When the (100) surface of tetragonal Zr4Cu3 [I4/mmm, No. 139] (8.0 Å slab) is calculated with GGA-PBEsol, the work function is 3.5 eV.
We ran PET-MAD-S 1.6 (machine-learned potential) on neutral V_Zr (site 2 of 2) in hexagonal Zr4InC2Se [P-6m2, No. 187] (32-site supercell, all Δμ = 0 relative to the elemental phases) and found that its formation energy is 4.9 eV.
We ran LDA on neutral V_Se in a sheet of Sn3S4Se2 (27-atom simulation cell) and found that its ionization potential is 6.0 eV.
We ran HSE12s on tetragonal ZrRh5P [P4/mmm, No. 123] and found that its density of states within about 0.4 eV of the Fermi level is 0.507 states/eV per atom.
When a neutral Ru-on-Al antisite in TiRu3Al2 [P4/mmm] (24-atom cell) is calculated with r²SCAN, the mean outward shift of the defect site's first shell of neighbours is 0.006 Å and the largest shift of a host atom is 0.041 Å.
We ran HSE on orthorhombic RhPt3In [Cmcm, No. 63] and found that its density of states within about 0.2 eV of the Fermi level is 0.631 states/eV per atom.
We ran r²SCAN on neutral V_Ti (site 2 of 4) in monoclinic Ti7CuAl6 [P2/m, No. 10] (28-atom simulation cell) and found that its mean outward shift of the defect site's first shell of neighbours is -0.018 Å and its largest shift of a host atom is 0.088 Å.
When monoclinic InGaS2 [P2_1/m, No. 11] is calculated with GGA-PBEsol, the hole mass (harmonic mean over directions) is 0.565 m_e, the shear modulus (Hill average) is 7.12 GPa, the Young's modulus (Hill average) is 18.73 GPa, the Poisson's ratio (Hill average) is 0.316 and the longitudinal speed of sound in a polycrystal is 2.617 km/s.